Relaxed structures from a DFT study of these cases:
- a Si vacancy with added H near the interface of SiO2 on Si(001) (model 2)
- a Si vacancy near the interface of SiO2 on Si(001) (model 2)

They can include metastable forms and reference structures, such as a clean host or a free molecule. Learned potentials proposed many of the starting structures, and made any amorphous part.

A periodic cell (H6O84Si166, charge +2), relaxed in r2SCAN:
256
Lattice="12.1738 0 0 0 12.1738 0 0.0833 -0.0539 29.9199" pbc="T T T"
H 12.102 8.175 0.074
Si 9.043 6.957 0.221
Si 7.006 10.753 0.554
Si 4.092 5.253 0.67
O 7.827 7.943 0.673
Si 0.907 0.412 0.826
O 8.57 5.584 0.941
H 3.493 1.229 1.131
Si 10.038 3.014 1.091
O 3.838 6.801 1.069
Si 11.137 7.758 1.106
Si 4.877 1.759 1.227
Si 0.004 4.103 1.219
O 2.013 11.424 1.159
Si 10.881 11.649 1.27
Si 7.287 8.845 1.95
O 2.948 9.099 1.906
Si 6.116 0.056 2.225
Si 8.702 4.588 2.234
Si 1.101 2.337 2.31
Si 4.705 3.759 2.377
Si 3.509 7.648 2.424
Si 9.889 1.156 2.49
Si 12.021 6.065 2.477
Si 10.961 9.658 2.478
Si 2.479 10.565 2.469
Si 6.706 4.261 3.545
Si 5.557 7.997 3.517
Si 7.898 0.659 3.65
Si 9 9.185 3.635
Si 4.322 11.495 3.628
Si 2.926 3.005 3.689
Si 1.762 6.673 3.714
Si 10.237 5.449 3.831
Si 0.599 10.225 3.845
Si 11.612 1.812 3.889
Si 6.092 6.117 4.903
Si 3.641 1.161 4.989
Si 7.266 2.467 5.011
Si 4.906 9.709 5.027
Si 8.457 10.988 5.034
Si 2.354 4.834 5.062
Si 9.599 7.34 5.054
Si 10.928 3.649 5.177
Si 1.187 8.427 5.179
Si 12.18 12.106 5.15
Si 4.254 5.469 6.317
Si 1.858 0.562 6.433
Si 5.446 1.81 6.378
Si 9.065 3.028 6.448
Si 7.813 6.693 6.417
Si 11.463 7.875 6.437
Si 3.071 9.088 6.413
Si 6.669 10.35 6.422
Si 10.292 11.536 6.431
Si 0.579 4.267 6.498
Si 4.838 3.648 7.731
Si 9.679 1.189 7.793
Si 1.207 2.396 7.786
Si 8.448 4.867 7.788
Si 12.103 6.084 7.832
Si 3.643 7.26 7.753
Si 7.233 8.516 7.785
Si 10.899 9.708 7.791
Si 2.453 10.915 7.785
Si 6.05 12.158 7.776
Si 11.535 1.78 9.129
Si 3.028 3.02 9.132
Si 1.802 6.699 9.131
Si 9.064 9.104 9.135
Si 0.594 10.31 9.108
Si 7.86 0.582 9.16
Si 6.63 4.244 9.153
Si 10.274 5.459 9.167
Si 5.416 7.901 9.155
Si 4.25 11.534 9.17
Si 3.639 1.19 10.515
Si 7.205 2.397 10.518
Si 10.889 3.603 10.482
Si 2.407 4.859 10.471
Si 6.036 6.091 10.512
Si 9.68 7.309 10.511
Si 1.211 8.522 10.515
Si 8.481 10.921 10.51
Si 12.155 12.111 10.48
Si 4.801 9.697 10.556
Si 1.818 0.503 11.838
Si 9.055 2.965 11.833
Si 0.569 4.228 11.79
Si 11.525 7.948 11.834
Si 4.215 5.462 11.871
Si 7.856 6.721 11.871
Si 6.637 10.366 11.862
Si 10.34 11.5 11.852
Si 5.395 1.827 11.958
Si 2.988 9.084 11.979
Si 1.2 2.362 13.077
Si 8.397 4.816 13.132
Si 12.091 6.086 13.102
Si 9.666 1.119 13.186
Si 7.269 8.585 13.231
Si 4.77 3.695 13.313
Si 3.583 7.199 13.318
Si 10.998 9.733 13.311
Si 5.993 12.133 13.284
Si 2.409 10.919 13.363
Si 11.552 1.779 14.394
Si 10.26 5.393 14.392
Si 7.854 0.518 14.581
Si 2.881 3.019 14.584
Si 6.675 4.255 14.637
Si 1.655 6.531 14.611
Si 5.464 7.918 14.586
Si 9.111 9.242 14.622
Si 0.602 10.351 14.808
Si 4.228 11.53 14.758
Si 11.191 3.687 15.692
Si 9.423 7.162 15.689
Si 1.376 4.463 15.789
Si 7.506 2.43 15.879
Si 6.469 6.253 15.915
Si 12.183 0.196 16.015
Si 3.69 1.311 15.989
Si 1.25 8.328 16.092
Si 4.846 9.627 16.11
Si 8.538 11.019 16.134
O 7.997 6.732 16.441
Si 11.341 7.588 16.972
Si 5.649 1.96 17.219
Si 9.53 2.662 17.162
Si 10.165 0.293 17.252
Si 1.79 1.093 17.352
O 1.634 4.51 17.424
Si 3.337 8.301 17.435
Si 6.758 10.019 17.47
Si 4.913 6.416 17.734
O 5.457 3.373 18.027
H 2.079 0.086 18.397
O 5.914 0.843 18.366
Si 1.673 3.232 18.46
O 9.17 3.423 18.589
O 11.109 7.526 18.567
Si 4.451 4.327 18.834
O 10.173 9.958 18.868
O 3.038 8.62 19.016
Si 6.048 11.566 19.054
O 3.111 3.499 19.183
O 6 6.993 19.201
Si 7.112 8.394 19.225
Si 10.607 11.482 19.31
O 8.654 7.918 19.512
Si 10.185 8.486 19.525
O 0.502 3.392 19.564
O 4.625 11.136 19.686
O 12.164 11.531 19.79
Si 8.995 3.162 20.187
O 7.141 11.608 20.248
O 5.047 4.772 20.278
O 8.078 1.854 20.413
H 6.601 8.962 20.492
Si 2.95 8.301 20.609
O 9.722 11.944 20.588
Si 5.391 6.281 20.709
O 2.435 12.04 20.74
O 10.441 2.847 20.81
O 10.955 8.623 20.914
Si 8.255 0.348 20.986
Si 12.036 2.906 20.982
O 8.316 4.421 20.951
O 4.068 7.152 20.991
O 1.433 7.89 20.953
Si 3.75 11.153 21.049
Si 0.852 12.101 21.058
O 0.44 1.452 21.342
O 3.331 9.631 21.415
Si 12.178 7.928 21.738
O 6.532 6.121 21.824
O 11.681 6.407 21.855
O 0.185 3.901 22.194
Si 7.446 4.803 22.281
O 0.611 11.181 22.333
O 4.635 11.706 22.26
H 8.092 0.291 22.437
O 6.581 3.505 22.724
Si 12.053 5.287 22.954
O 0.121 8.75 23.121
O 8.35 5.237 23.542
Si 12.217 10.317 23.559
O 4.988 1.615 23.7
O 1.199 5.804 23.699
Si 4.628 0.048 23.796
O 10.693 10.798 23.795
Si 6.126 2.687 24.067
O 10.89 5.246 24.052
O 3.159 11.958 24.418
Si 9.476 4.792 24.641
O 5.724 11.46 24.685
O 7.352 1.884 24.764
O 9.568 3.183 24.77
O 8.201 10.659 24.777
O 5.631 6.37 24.944
O 0.973 10.554 24.862
O 3.259 5.247 25.013
O 6.31 8.912 24.95
Si 9.717 11.115 25.05
O 5.508 3.767 25.078
Si 1.674 5.418 25.19
O 9.657 0.554 25.267
Si 6.729 10.414 25.377
Si 8.822 1.928 25.46
Si 4.763 5.121 25.508
Si 2.399 11.022 25.495
O 0.996 3.987 25.585
Si 6.049 7.626 25.879
O 3.311 9.739 25.87
O 9.208 5.494 26.071
O 1.275 6.63 26.19
O 10.306 10.18 26.223
O 2.928 2.495 26.549
O 7.38 7.272 26.724
O 0.458 1.572 26.814
Si 1.385 2.927 26.761
O 4.842 7.921 26.911
O 2.159 11.786 26.895
O 8.693 2.234 27.037
O 6.684 10.538 27.007
O 4.748 5.18 27.121
H 3.622 2.638 27.203
Si 8.277 6.05 27.28
Si 3.723 9.016 27.273
O 12.011 8.509 27.497
Si 1.087 7.442 27.586
Si 11.124 9.883 27.576
Si 0.897 0.248 27.677
O 7.31 4.833 27.765
O 12.004 11.221 27.843
O 2.418 8.315 27.914
O 5.439 2.93 28.09
O 1.129 3.715 28.132
Si 5.778 4.523 28.165
O 5.5 0.304 28.268
O 4.409 10.066 28.312
Si 5.823 10.876 28.37
O 9.259 0.156 28.498
O 9.145 6.608 28.532
Si 8.844 1.722 28.55
O 0.92 6.294 28.734
O 9.998 9.797 28.764
Si 5.849 1.682 29.055
O 1.252 0.754 29.179
O 7.439 1.819 29.34
Si 1.301 4.799 29.295
O 9.859 2.65 29.4
O 5.485 5.135 29.623
Si 9.373 11.097 29.586
O 2.871 4.72 29.751

A periodic cell (H6O84Si166, charge +1, net moment 1 μB), relaxed in r2SCAN:
256
Lattice="12.1738 0 0 0 12.1738 0 0.0833 -0.0539 29.9199" pbc="T T T"
H 12.087 8.169 0.072
Si 9.033 6.944 0.226
Si 7.008 10.742 0.556
Si 4.074 5.239 0.662
O 7.816 7.931 0.674
Si 0.899 0.408 0.829
O 8.558 5.573 0.947
H 3.488 1.22 1.126
Si 10.028 3.005 1.102
O 3.817 6.787 1.062
Si 11.126 7.75 1.107
Si 4.873 1.748 1.224
Si 12.165 4.094 1.225
O 2.006 11.419 1.153
Si 10.877 11.641 1.277
O 2.939 9.092 1.897
Si 7.279 8.836 1.951
Si 6.112 0.046 2.223
Si 8.692 4.58 2.242
Si 1.092 2.332 2.313
Si 4.699 3.75 2.37
Si 3.497 7.64 2.417
Si 9.88 1.147 2.496
Si 12.012 6.06 2.476
Si 10.953 9.65 2.48
Si 2.472 10.559 2.463
Si 6.694 4.258 3.546
Si 5.545 7.992 3.511
Si 8.99 9.181 3.635
Si 4.314 11.49 3.623
Si 7.888 0.655 3.651
Si 2.919 3.002 3.686
Si 1.753 6.671 3.713
Si 10.228 5.449 3.832
Si 0.593 10.222 3.842
Si 11.603 1.809 3.891
Si 6.081 6.115 4.901
Si 3.633 1.159 4.983
Si 7.256 2.465 5.01
Si 4.895 9.705 5.022
Si 8.447 10.986 5.032
Si 2.346 4.833 5.058
Si 9.589 7.338 5.055
Si 12.173 12.103 5.148
Si 10.92 3.649 5.176
Si 1.179 8.425 5.176
Si 4.243 5.472 6.316
Si 1.851 0.563 6.428
Si 5.434 1.812 6.375
Si 9.055 3.031 6.445
Si 7.801 6.694 6.415
Si 11.453 7.879 6.434
Si 3.061 9.089 6.409
Si 6.657 10.35 6.418
Si 10.282 11.539 6.426
Si 0.57 4.268 6.494
Si 4.827 3.652 7.729
Si 6.038 -0.013 7.768
Si 9.671 1.194 7.787
Si 1.2 2.398 7.78
Si 8.436 4.87 7.785
Si 12.094 6.087 7.825
Si 3.632 7.265 7.751
Si 7.221 8.519 7.781
Si 10.888 9.713 7.785
Si 2.444 10.917 7.78
Si 7.847 0.593 9.147
Si 11.53 1.782 9.123
Si 3.016 3.03 9.13
Si 1.788 6.708 9.127
Si 9.053 9.112 9.127
Si 0.581 10.318 9.101
Si 6.617 4.251 9.152
Si 10.264 5.465 9.157
Si 5.404 7.909 9.152
Si 4.239 11.538 9.163
Si 3.628 1.195 10.505
Si 7.193 2.402 10.513
Si 10.884 3.608 10.468
Si 2.393 4.872 10.468
Si 6.024 6.101 10.508
Si 9.671 7.316 10.499
Si 1.194 8.534 10.508
Si 8.467 10.935 10.492
Si 12.146 12.116 10.48
Si 4.791 9.707 10.554
Si 1.813 0.514 11.835
Si 9.052 2.973 11.815
Si 0.551 4.246 11.785
Si 11.509 7.959 11.83
Si 10.32 11.506 11.84
Si 4.2 5.477 11.867
Si 7.849 6.738 11.857
Si 6.632 10.383 11.851
Si 5.379 1.829 11.951
Si 2.97 9.097 11.967
Si 1.194 2.38 13.064
Si 8.393 4.825 13.102
Si 12.077 6.102 13.106
Si 9.656 1.128 13.173
Si 7.267 8.607 13.216
Si 4.757 3.701 13.297
Si 3.57 7.222 13.308
Si 10.961 9.742 13.301
Si 5.982 12.14 13.285
Si 2.407 10.932 13.361
Si 11.542 1.8 14.374
Si 10.228 5.43 14.39
Si 7.849 0.534 14.576
Si 2.868 3.039 14.578
Si 6.669 4.274 14.589
Si 1.649 6.551 14.612
Si 5.463 7.945 14.55
Si 9.086 9.25 14.646
Si 0.566 10.381 14.769
Si 4.232 11.513 14.775
Si 11.175 3.714 15.659
Si 9.33 7.154 15.729
Si 7.501 2.462 15.848
Si 1.357 4.478 15.794
Si 6.36 6.236 15.867
Si 12.169 0.218 15.993
Si 3.685 1.322 15.965
Si 1.187 8.382 16.032
Si 4.866 9.597 16.139
Si 8.503 11.042 16.15
O 7.894 6.708 16.435
Si 11.309 7.596 16.937
Si 9.524 2.708 17.135
Si 4.374 6.14 17.143
Si 10.146 0.342 17.221
Si 5.643 2.002 17.185
Si 1.794 1.071 17.334
O 1.54 4.469 17.437
Si 3.255 8.246 17.356
Si 6.783 10.003 17.539
O 5.489 3.413 17.982
H 2.094 0.031 18.344
O 5.89 0.874 18.32
Si 1.685 3.197 18.465
O 11.251 7.54 18.548
O 9.211 3.483 18.568
Si 4.419 4.383 18.705
O 10.431 10.009 18.764
O 3.024 8.503 18.959
Si 6.017 11.608 19.03
O 3.142 3.469 19.133
Si 10.648 11.556 19.268
Si 7.298 8.489 19.398
O 6.366 7.148 19.505
Si 10.393 8.571 19.496
O 0.549 3.34 19.606
O 8.873 8.049 19.55
O 4.577 11.189 19.64
O 12.172 11.737 19.809
O 5.064 4.924 20.079
Si 9.025 3.182 20.158
O 8.108 1.869 20.322
O 7.038 11.711 20.282
O 9.657 11.872 20.513
Si 3.015 8.259 20.569
H 6.961 9.28 20.599
Si 5.52 6.356 20.662
O 10.461 2.805 20.779
O 2.445 12.131 20.778
Si 8.241 0.378 20.939
O 11.186 8.753 20.867
Si 12.044 2.921 21.018
O 8.361 4.409 20.98
O 4.187 7.221 21.005
O 1.54 7.765 21.004
Si 3.729 11.175 21.014
Si 0.867 0.014 21.112
O 3.26 9.662 21.311
O 0.467 1.516 21.513
Si 0.113 7.951 21.75
O 6.462 5.982 21.925
O 11.633 6.49 21.902
O 0.128 3.977 22.188
Si 7.441 4.731 22.297
O 0.62 11.199 22.336
O 4.626 11.648 22.258
H 8.145 0.369 22.399
O 6.646 3.372 22.701
Si 12.01 5.346 22.97
O 0.227 8.763 23.142
O 8.318 5.159 23.588
Si 0.073 10.325 23.562
O 5.003 1.562 23.71
O 1.171 5.827 23.718
Si 4.637 -0.002 23.785
O 10.706 10.759 23.795
Si 6.15 2.627 24.06
O 10.863 5.268 24.08
O 3.175 11.934 24.433
Si 9.468 4.752 24.66
O 5.732 11.413 24.68
O 7.363 1.841 24.804
O 9.602 3.142 24.782
O 8.214 10.625 24.779
O 5.614 6.352 24.937
O 0.966 10.589 24.888
O 5.524 3.745 25.03
O 3.253 5.198 24.987
O 6.322 8.878 24.962
Si 9.731 11.08 25.047
Si 1.673 5.403 25.185
O 9.676 0.517 25.279
Si 6.742 10.381 25.377
Si 8.844 1.894 25.469
Si 4.762 5.083 25.472
Si 2.404 11.017 25.515
O 0.984 3.976 25.584
Si 6.042 7.592 25.88
O 3.294 9.718 25.89
O 9.205 5.439 26.102
O 1.309 6.606 26.211
O 10.315 10.15 26.228
O 2.917 2.491 26.56
O 7.368 7.226 26.729
O 0.454 1.555 26.811
Si 1.371 2.917 26.759
O 4.838 7.895 26.916
O 2.177 11.785 26.916
O 8.72 2.215 27.044
O 6.695 10.516 27.009
O 4.745 5.137 27.089
H 3.61 2.629 27.214
Si 8.268 6.011 27.293
Si 3.724 8.993 27.285
O 12.022 8.492 27.501
Si 1.097 7.423 27.598
Si 11.134 9.864 27.579
Si 0.9 0.238 27.68
O 7.302 4.797 27.786
O 12.014 11.203 27.844
O 2.425 8.294 27.944
O 5.424 2.904 28.089
O 1.1 3.701 28.132
Si 5.761 4.497 28.154
O 5.501 0.28 28.268
O 4.42 10.041 28.319
Si 5.833 10.854 28.369
O 9.264 0.14 28.507
O 9.134 6.587 28.54
Si 8.848 1.706 28.556
O 0.908 6.28 28.748
O 10.009 9.782 28.77
Si 5.845 1.66 29.054
O 1.237 0.755 29.183
O 7.436 1.802 29.334
Si 1.282 4.78 29.298
O 9.854 2.638 29.413
O 5.456 5.126 29.603
Si 9.378 11.08 29.591
O 2.853 4.696 29.751

A periodic cell (H6O84Si166, charge +1, net moment 1 μB), relaxed in r2SCAN:
256
Lattice="12.1738 0 0 0 12.1738 0 0.0833 -0.0539 29.9199" pbc="T T T"
H 12.091 8.188 0.072
Si 9.034 6.958 0.223
Si 7.004 10.756 0.55
Si 4.076 5.255 0.668
O 7.819 7.947 0.673
Si 0.903 0.42 0.82
O 8.56 5.591 0.953
H 3.49 1.236 1.139
Si 10.027 3.022 1.101
O 3.824 6.804 1.066
Si 11.128 7.766 1.103
Si 4.877 1.764 1.228
Si 12.164 4.109 1.226
O 2.011 11.434 1.152
Si 10.879 11.656 1.27
Si 7.282 8.854 1.948
O 2.945 9.109 1.898
Si 6.116 0.061 2.222
Si 8.697 4.6 2.249
Si 1.096 2.346 2.307
Si 4.704 3.766 2.374
Si 3.502 7.658 2.419
Si 9.885 1.162 2.492
Si 12.015 6.078 2.474
Si 10.956 9.667 2.477
Si 2.477 10.576 2.462
Si 5.55 8.009 3.511
Si 7.894 0.671 3.649
Si 6.698 4.275 3.551
Si 8.994 9.2 3.634
Si 4.319 11.506 3.622
Si 2.921 3.017 3.685
Si 1.756 6.688 3.712
Si 10.236 5.472 3.837
Si 0.596 10.238 3.837
Si 11.609 1.826 3.886
Si 6.088 6.136 4.903
Si 3.637 1.173 4.982
Si 7.263 2.479 5.011
Si 4.899 9.722 5.022
Si 8.453 11.005 5.033
Si 2.351 4.85 5.056
Si 9.598 7.365 5.061
Si 12.181 12.12 5.143
Si 10.929 3.667 5.172
Si 1.182 8.445 5.174
Si 4.248 5.492 6.313
Si 1.856 0.576 6.428
Si 5.439 1.826 6.373
Si 9.065 3.049 6.442
Si 7.809 6.717 6.416
Si 11.464 7.906 6.445
Si 3.062 9.108 6.408
Si 6.662 10.367 6.415
Si 10.295 11.553 6.423
Si 0.577 4.287 6.494
Si 4.835 3.671 7.721
Si 3.633 7.286 7.747
Si 6.036 -0.001 7.771
Si 9.689 1.21 7.78
Si 1.207 2.413 7.777
Si 8.45 4.89 7.78
Si 12.101 6.106 7.826
Si 7.234 8.544 7.783
Si 10.902 9.745 7.803
Si 2.444 10.933 7.785
Si 7.865 0.587 9.125
Si 11.542 1.801 9.127
Si 3.023 3.052 9.121
Si 6.628 4.27 9.139
Si 1.793 6.733 9.129
Si 5.407 7.936 9.138
Si 9.067 9.132 9.136
Si 0.6 10.344 9.134
Si 10.273 5.486 9.16
Si 4.236 11.545 9.173
Si 12.153 -0.019 10.513
Si 3.627 1.223 10.503
Si 7.236 2.409 10.471
Si 10.898 3.627 10.466
Si 2.398 4.89 10.461
Si 6.032 6.131 10.482
Si 9.684 7.334 10.507
Si 1.192 8.543 10.533
Si 8.481 10.955 10.502
Si 4.789 9.715 10.568
Si 9.068 2.977 11.802
Si 0.552 4.306 11.786
Si 4.212 5.509 11.836
Si 7.844 6.759 11.84
Si 6.646 10.37 11.849
Si 1.841 0.555 11.881
Si 5.435 1.789 11.892
Si 11.508 7.971 11.863
Si 10.332 11.517 11.868
Si 2.972 9.088 11.993
Si 8.396 4.838 13.048
Si 1.169 2.48 13.116
Si 9.686 1.157 13.185
Si 4.901 3.732 13.2
Si 12.07 6.115 13.153
Si 7.292 8.613 13.227
Si 3.566 7.195 13.346
Si 10.956 9.755 13.334
Si 6.006 12.134 13.277
Si 2.4 10.946 13.376
Si 3.124 2.808 14.315
Si 11.548 1.845 14.446
Si 10.157 5.462 14.375
Si 5.482 7.943 14.548
Si 7.869 0.522 14.57
Si 6.724 4.3 14.587
Si 1.632 6.543 14.671
Si 9.099 9.204 14.691
Si 0.579 10.391 14.791
Si 4.252 11.491 14.759
Si 10.958 3.717 15.713
Si 7.455 2.438 15.821
Si 9.411 7.158 15.815
Si 6.402 6.26 15.888
Si 12.142 0.212 16
Si 3.687 1.315 15.989
Si 1.131 8.416 16.04
Si 8.495 11.02 16.144
Si 4.868 9.582 16.15
Si 0.528 5.142 16.389
O 7.923 6.701 16.471
Si 11.52 7.153 17.022
Si 4.369 6.147 17.109
Si 10.112 0.312 17.225
Si 5.643 2.007 17.189
Si 9.398 2.653 17.17
Si 1.756 1.075 17.313
Si 3.212 8.251 17.32
O 1.449 4.457 17.548
Si 6.775 10.003 17.543
O 5.51 3.426 17.971
H 2.139 0.03 18.292
O 5.927 0.886 18.316
Si 1.673 3.153 18.498
O 9.116 3.415 18.609
O 11.344 7.405 18.636
Si 4.415 4.391 18.672
O 10.521 9.948 18.712
O 3.006 8.494 18.933
Si 6.003 11.613 19.029
O 3.162 3.436 19.081
Si 10.651 11.488 19.245
O 8.912 8.006 19.424
Si 7.346 8.472 19.372
Si 10.453 8.498 19.431
O 6.371 7.163 19.507
O 4.536 11.252 19.613
O 0.598 3.205 19.696
O 12.161 11.751 19.795
O 5.033 4.949 20.051
Si 8.991 3.146 20.21
O 7.001 11.69 20.299
O 8.121 1.813 20.436
Si 2.995 8.276 20.546
O 9.631 11.771 20.477
Si 5.502 6.374 20.647
H 7.087 9.265 20.59
O 2.409 -0.007 20.791
O 10.452 2.837 20.804
O 11.139 8.721 20.866
Si 8.243 0.291 20.966
O 8.314 4.385 20.999
O 4.174 7.245 20.99
O 1.525 7.793 21.005
Si 3.7 11.209 20.995
Si 0.83 -0.02 21.13
Si 12.028 2.863 21.092
O 3.251 9.688 21.269
O 0.359 1.435 21.627
Si 0.081 7.926 21.732
O 6.426 5.983 21.92
O 11.651 6.438 21.864
O 0.141 3.93 22.246
O 4.606 11.672 22.239
Si 7.399 4.734 22.308
O 0.617 11.089 22.295
H 8.173 0.213 22.425
O 6.597 3.383 22.725
Si 12.006 5.328 22.97
O 0.16 8.702 23.154
O 8.284 5.169 23.593
Si 12.222 10.272 23.551
O 4.972 1.563 23.734
O 1.155 5.829 23.727
Si 4.614 -0.003 23.774
O 10.698 10.763 23.789
Si 6.12 2.627 24.082
O 10.839 5.276 24.064
O 3.151 11.915 24.414
Si 9.447 4.761 24.651
O 5.713 11.404 24.659
O 7.342 1.841 24.812
O 9.578 3.15 24.77
O 8.203 10.631 24.776
O 0.954 10.548 24.869
O 3.242 5.213 24.998
O 5.612 6.348 24.952
O 6.316 8.878 24.962
Si 9.721 11.087 25.038
O 5.5 3.739 25.065
Si 1.661 5.415 25.192
O 9.662 0.524 25.273
Si 6.729 10.385 25.366
Si 8.829 1.9 25.463
Si 4.748 5.088 25.489
Si 2.383 10.999 25.496
O 0.974 3.989 25.599
Si 6.037 7.596 25.886
O 3.287 9.713 25.887
O 9.195 5.446 26.098
O 1.298 6.621 26.215
O 10.304 10.159 26.224
O 2.906 2.484 26.566
O 7.365 7.239 26.737
O 0.442 1.567 26.814
Si 1.365 2.925 26.766
O 4.835 7.903 26.923
O 2.15 11.778 26.892
O 8.717 2.227 27.04
O 6.68 10.532 26.999
O 4.728 5.151 27.106
H 3.606 2.648 27.207
Si 8.264 6.019 27.291
Si 3.717 8.999 27.286
O 12.015 8.505 27.506
Si 1.089 7.436 27.601
Si 11.123 9.875 27.576
Si 0.89 0.243 27.67
O 7.294 4.808 27.785
O 11.996 11.217 27.846
O 2.419 8.303 27.949
O 5.415 2.917 28.094
O 1.107 3.706 28.143
Si 5.755 4.51 28.159
O 5.492 0.294 28.27
O 4.411 10.054 28.316
Si 5.823 10.867 28.362
O 9.262 0.157 28.507
O 9.133 6.591 28.54
Si 8.843 1.722 28.553
O 0.901 6.291 28.75
O 9.997 9.794 28.768
Si 5.84 1.672 29.053
O 1.245 0.755 29.173
O 7.431 1.814 29.331
Si 1.282 4.794 29.302
O 9.845 2.656 29.413
O 5.459 5.136 29.612
Si 9.374 11.095 29.589
O 2.852 4.715 29.761
